First-principles data

- NH2/NH-terminated β-Si3N4(0001) with 6.0 NH2 nm⁻² and 6.0 NH nm⁻², O atom (in C4H8O; bonded to C, and to Si of the surface) of reacted butanal (turned into C4H10NO (with NH2 from the slab, on Si)), surface coverage 0.67 nm⁻²: HSE06 ΔSCF on r2SCAN+rVV10 geometries (remark: not checked against measurements; other products may be lower) core-level O 1s binding-energy shift (relative to O bonded to C in gaseous butanal) -2.44 eV
- amorphous mixed oxide of indium, gallium and zinc in the atomic proportions 4:2:3, O atom (neighbours Zn at 1.93 Å (which has 3 O), Zn at 2.02 Å (4 O), In at 2.17 Å (4 O), In at 2.18 Å (5 O); 2.6 Å from the defect) at an O vacancy holding one H (charge +1; as H on metal; the missing O was bonded to 2 In and 1 Zn; nearest metals In at 2.0 Å, Zn at 2.1 Å, In at 2.1 Å, Ga at 3.5 Å and In at 3.5 Å): LAK ΔSCF on r2SCAN geometries (remark: not checked against measurements; a learned potential made the glass; without the cell's charged background, about 0.2 eV higher per unit of positive charge) oxygen 1s core-level binding energy minus its mean value in the film without defects 0.59 eV
- amorphous mixed oxide of indium, gallium and zinc in the atomic proportions 1:1:2, O atom (neighbours Zn at 1.95 Å (which has 5 O), Zn at 1.96 Å (4 O), Zn at 2.07 Å (4 O), In at 2.20 Å (4 O); 3.38 Å from the defect) at an O vacancy (charge 0; the missing O was bonded to 2 In and 2 Zn; nearest metals Zn at 1.7 Å, In at 1.7 Å, In at 2.3 Å, Zn at 3.0 Å and Ga at 3.5 Å): r2SCAN ΔSCF (remark: not checked against measurements; a learned potential made the glass; the structure isn't a minimum in HSE06) oxygen 1s core-level binding energy minus its mean value in the film without defects -0.09 eV
- amorphous InGaZnO4 with a low mass density of 4.75 g cm⁻³, O atom (neighbours Zn at 2.05 Å (which has 4 O), In at 2.17 Å (5 O), In at 2.19 Å (3 O), In at 2.30 Å (6 O); 2.94 Å from the defect) at an O vacancy (charge 0; the missing O was bonded to 2 In and 1 Zn; nearest metals In at 1.8 Å, Zn at 2.2 Å, In at 2.5 Å, Ga at 3.3 Å and In at 3.6 Å): r2SCAN ΔSCF (remark: not checked against measurements; a learned potential made the glass; includes a lasting rearrangement of the glass) oxygen 1s core-level binding energy minus its mean value in the film without defects 0.13 eV
- α-Al2O3 (R-3c, no. 167), hydrogen interstitial adjacent to the hydrogen interstitial, charge 0, atom: O with 4 Al at 1.87 to 2.01 Å, 1.8 Å from the defect: PBEsol ΔSCF on r2SCAN geometries (remark: such values missed their lab check) O 1s XPS chemical shift relative to the defect-free host -0.06 eV
- SiO2 on Si(001) under 1.5% biaxial tension, O atom (bonded to 2 Si at 1.61 to 1.64 Å with an angle of 165°; 1.6 Å from the defect's centre; 0.3 Å into the amorphous SiO2 from the interface) at a Si dangling bond (backed by two Si and one O) (charge 0; spin moment 1 μB; 0.8 Å into the Si from the interface) in a stack: PBEsol ΔSCF on HSE06 geometries (remark: atoms' shifts narrowly missed their lab check; one small model of the interface; the mean of any spin-split line) ΔEB(O 1s) referenced to the average line position inside the a-SiO2 layer without the defect -1.09 eV
- amorphous mixed oxide of indium, gallium and zinc in the atomic proportions 3:1:2, O atom (neighbours Ga at 1.89 Å (which has 4 O), Zn at 1.95 Å (4 O), Ga at 1.95 Å (5 O); 2.87 Å from the defect) at an O vacancy (charge +2; the missing O was bonded to 1 In, 1 Ga and 2 Zn; nearest metals Zn at 2.6 Å, Zn at 2.9 Å, Ga at 3.1 Å, In at 3.1 Å and In at 3.4 Å): HSE06 ΔSCF on r2SCAN geometries (remark: not checked against measurements; a learned potential made the glass; includes a lasting rearrangement of the glass; without the cell's charged background, about 0.2 eV higher per unit of positive charge) oxygen 1s core-level binding energy minus its mean value in the film without defects 0.05 eV
- bare Cu(111), O atom (bonded to C and Hf, and to Cu of the surface; one of 2 alike) of intact adsorbed Hf(OMe)4, coverage 1.14 per nm²: PBEsol ΔSCF on r2SCAN+rVV10 geometries (remark: not checked against measurements) core-level O 1s binding-energy shift (relative to O bonded to C and Hf in gaseous Hf(OMe)4, after adding the adsorbate-free surface's work function) -0.90 eV
- monoclinic ZrO2, oxygen interstitial adjacent to chlorine incorporated on the oxygen sublattice, charge -1, on the O site with 3 Zr at 2.05 to 2.16 Å, atom: O with 3 Zr at 2.12 to 2.19 Å, 4 O at 2.39 to 2.65 Å and 1 Cl at 2.64 Å, part of the defect: HSE06 ΔSCF on r2SCAN geometries (remark: such values missed their lab check) O 1s core-level shift with respect to the site-averaged pristine bulk value -1.14 eV
- alpha-quartz SiO2 (P3221), Zr on Si's site, charge 0, atom: O with 2 Si at 1.62 to 1.63 Å, 3.4 Å from the defect: PBEsol ΔSCF on r2SCAN geometries (remark: such values missed their lab check) O 1s XPS chemical shift relative to the defect-free host 0.09 eV
- amorphous mixed oxide of indium, gallium and zinc in the atomic proportions 1:3:6, O atom (neighbours Zn at 1.97 Å (which has 4 O), Zn at 2.00 Å (4 O), In at 2.03 Å (5 O); 2.81 Å from the defect) at an O vacancy (charge 0; the missing O was bonded to 1 In, 2 Ga and 1 Zn; nearest metals Ga at 1.6 Å, Ga at 1.7 Å, Zn at 1.8 Å, In at 2.8 Å and Ga at 3.2 Å): LAK ΔSCF on r2SCAN geometries (remark: not checked against measurements; a learned potential made the glass) oxygen 1s core-level binding energy minus its mean value in the film without defects -0.71 eV
- TiN(111)/o-Hf0.5Zr0.5O2/TiN(111) capacitor with 5.6 excess O atoms/nm², O atom (bonded to 3 Ti at 2.05 to 2.36 Å and 1 Hf at 2.08 Å; 2.1 Å from the defect's centre; 1.3 Å outside the electrode's outer plane that the polarization points towards) at interstitial H (2.5 Å into the orthorhombic Hf0.5Zr0.5O2 from the electrode's outer plane that the polarization points towards) in a stack: PBEsol ΔSCF on r2SCAN geometries (remark: atoms' shifts narrowly missed their lab check; one small model of the interface; the oxide has a head-to-head domain wall) change in the same atom's O 1s binding energy on introducing the defect -0.45 eV, initial-state O 1s binding energy shift relative to the same atom in the defect-free structure -0.40 eV, final-state contribution to the O 1s core-level shift relative to the same atom without the defect -0.05 eV